SrAl2H2 [P-3m1] / r2SCAN (remark: metallic, and in good metals electrons carry most of the heat) / bulk modulus divided by modulus of rigidity: 1.14 / speed of longitudinal sound waves: 5.89 km s⁻¹ / transverse sound velocity: 3.75 km s⁻¹ / mean acoustic wave velocity: 4.12 km s⁻¹ / Debye temperature: 478 K / minimum lattice thermal conductivity: 1.1 W/(m·K)
CaTl₃Na₃I₈ [R-3m, No. 166] / r2SCAN+rVV10 / occupation n_6s per Tl atom: 2.0 / occupied Tl 6s band centre relative to the VBM: -4.08 eV / occupation n_6p per Tl atom: 0.9 / occupation n_5p per I atom: 5.5 / occupied I 5p band centre relative to the VBM: -1.65 eV
Ni2Ge [P4/nmm] / HSE06 / calculated band gap: 0.0 eV
CrMnS₄ [P2/m, No. 10] / r2SCAN+rVV10 / ⟨V_Bader⟩(Mn): 9.0 Å3 / ⟨V_Bader⟩(Cr): 9.1 Å3 / ⟨V_Bader⟩(S): 21.7 Å3
Sc₄Te₄Se [C2/m, No. 12] / r2SCAN+rVV10 / ωp: 2.80 eV / root-mean-square Fermi velocity: 4.16 ×10⁵ m/s / ρ·λ: 27.3 ×10⁻¹⁶ Ω m² / lowest Drude plasma frequency: 2.21 eV / largest principal plasma frequency: 3.11 eV / ρ × λ (best axis): 22.7 ×10⁻¹⁶ Ω m²
NICl [P21/c] / r2SCAN+rVV10 / ΔE_hull: 37 meV/atom / E_coh: 2.67 eV/atom / crystal density: 3.08 g/cm3 / formation energy per atom including spin-orbit coupling: -0.154 eV/atom
Pb₂Sb₂S₅ [Pnma, No. 62] / r2SCAN+rVV10 / calculated band gap: 1.2 eV
Ga₂Pt₂Ba [P4/nmm, No. 129] / r2SCAN / ρλ product along the least favorable axis: 44.4 ×10⁻¹⁶ Ω m²
VAlO₃ [P-1, No. 2] / r2SCAN+U / V/N: 9 Å³ per atom
K₂Zn₂S₃O₁₂ [P2₁3, No. 198] / r2SCAN / V/N: 13 Å³ per atom
InYPbBr₆ [P-31c, No. 163] / r2SCAN shifted to the HSE06 gap + spin-orbit coupling / n(E ⊥ c) at 589 nm: 2.20 / n (E ∥ c, λ = 589 nm): 2.15
Al₃PtCo₂Zr₃ [P-62m, No. 189] / r2SCAN / lightness (L*): 81 / CIELAB a*: -2 / colour coordinate b*: 3 / C* (CIELAB color): 4